Computed values

Crystal & Symmetry & Case & Method & V/N [Å³/atom] \\
\hline
SrAgO$_2$ & P4/mmm, tetragonal & -0.8% uniaxial strain along [001] & DFT (PBEsol) & 14.4 \\
cubic MnZrF$_6$ & - & -0.5% biaxial strain in the (001) plane & DFT (PBEsol) & 17.2 \\